Formula, System, Theory, Remark, ¹⁷O quadrupole coupling constant (C_Q) [MHz]
non-crystalline InGaZnO4 formed by cooling at 270 kelvin per picosecond, "O atom (bonded to 2 In and 2 Zn at 2.00 to 2.18 Å), defect-free quenched configuration #5", r2SCAN with semicore states, such values missed their lab check; a learned potential made the glass, 1.72